Computed values

beta-YAl3 (R-3m) by r2SCAN -> yttrium 4d occupation number per atom 2.5, occupied Y 4d band center relative to the Fermi level -2.23 eV, aluminum 3p occupation number per atom 2.1, occupied Al 3p band center relative to the Fermi level -3.19 eV
hexagonal intermetallic CaLaPd4Al2 (P-6m2) by r2SCAN -> aluminum 3p occupation number per atom 2.2, occupied Al 3p band center relative to the Fermi level -2.87 eV
Zr3Ni4Si2 (P-62m) by r2SCAN -> wavelength at the reflectance minimum 460 nm, reflectance at the dip 45 %
tetragonal intermetallic La4Pt3Ga16 (P4/mmm) by r2SCAN -> ρλ product along the least favorable axis 57.7 ×10⁻¹⁶ Ω m²
Cs2Ti5O11 (C2/m) by r2SCAN -> effective mass of electrons 2.80 m_0
SrY2InO (P4/mmm) by r2SCAN -> yttrium 4d occupation number per atom 2.0, occupied Y 4d band center relative to the Fermi level -2.20 eV, indium 5s occupation number per atom 1.3, occupied In 5s band center relative to the Fermi level -5.83 eV, indium 5p occupation number per atom 2.9, occupied In 5p band center relative to the Fermi level -1.76 eV
cubic intermetallic Pt3Au (Pm-3m) by r2SCAN -> CIE 1976 lightness 88, CIE a* -2, yellowness (b*) 6, C*ab 6
tetragonal intermetallic ZrNi2In5 (I4/mmm) by r2SCAN -> unscreened Drude plasma frequency ħω_p 4.08 eV, minimum unscreened plasma energy over polarizations 3.14 eV, lowest bulk plasmon energy 12.96 eV, solar absorptance αs (opaque) 43 %, light transmittance τv of a 10 nm layer 19 %, spectral width of the indefinite-permittivity range 0.00 eV